Crystal, Symmetry, System, Functional, ΔE_sub [eV]
Zn₇S₄Se₂Te, "R3m, rhombohedral", "Bi at the Zn position (Bi_Zn) (site 5 of 7), 1 of 21 replaced", r2SCAN, 3.18